Calculated properties

| Compound | Space group | Functional | Wire-grid extinction ratio at 365 nm [dB] | Wire-grid transmittance at 365 nm [%] |
|---|---|---|---|---|
| orthorhombic FeOBr | Pmmn | Meep, on r2SCAN+U with the gap of HSE06 | 10.4 | 79 |
| rhombohedral PbBi6S4 | R-3m | Meep, on r2SCAN | 41.9 | 64 |